DFT results

Within B3LYP-D4/C-PCM, the intermediate in the aqueous cleavage of the In-P bond of In(OH)₂(H₂O)-PH₂ (a cluster model of InP) by acid hydrolysis with H₃O⁺ (2 further explicit waters, etchant at 1 mol/L, hydrolysis; at this point: with the bond whole and no new group other than water on the metal) is found to have a In-P distance (bond to the leaving group) of 2.704 Å. the fifth transition state in the aqueous cleavage of the In-P bond of In(OH)2(H2O)-PH2 (a cluster model of InP) by acetic acid (3 further explicit waters, etchant at 1 mol/L, a path on which the metal first binds the new group; at this point: In-P breaks) was studied in B3LYP-D4/C-PCM, where its In-P distance (bond to the leaving group) equals 3.770 Å and its magnitude of the imaginary frequency equals 42 cm-1.